DFT results

ScAl (space group Pm-3m), free-standing 1.26 nm diameter [111] nanowire, 38 atoms per repeat, as Al19Sc19 by RPBE on rescaled r²SCAN geometries (remark: not checked against measurements; partly reconstructed from the ideal cut) → energy ΔE above the bulk crystalline phase (T = 0 K) 0.456 eV/atom, excess energy per unit nominal surface area at 0 K 1.17 J/m²
TaN (space group Fm-3m), free-standing 1.91 nm thick (111) film, 15 atomic layers, both faces Ta-terminated by r2SCAN meta-GGA (remark: not checked against measurements) → energy ΔE above the bulk crystal at T = 0 K with Ta metal as the reservoir for atoms in excess of stoichiometry 0.174 eV/atom, E_excess/A_nominal at 0 K (surplus atoms vs. metallic Ta) 2.49 J/m²
TaAs (space group I41md, no. 109), substrate-free layer, 4.1 nm thick, parallel to the (001) plane, 28 atomic layers, unlike faces with the top one Ta-terminated by r2SCAN meta-GGA (remark: not checked against measurements; the relaxation wasn't fully converged; magnetic here, unlike the bulk, perhaps spuriously) → energy ΔE above the bulk crystalline phase (T = 0 K) 0.117 eV/atom, excess energy per unit nominal surface area at 0 K 2.21 J/m²
TaC (space group Fm-3m), free-standing 1.11 nm thick (110) film, 7 atomic layers by RPBE on rescaled r²SCAN geometries (remark: not checked against measurements) → energy ΔE above the bulk crystalline phase (T = 0 K) 0.380 eV/atom, excess energy per unit nominal surface area at 0 K 2.98 J/m²